Simulation summary

| Formula | Symmetry | Case | Functional | Surface energy [J/m²] |
|---|---|---|---|---|
| YPdAs | No. 62 | (100) facet, 3.5 Å thick layer | r²SCAN+D3(BJ)-ATM | 1.50 |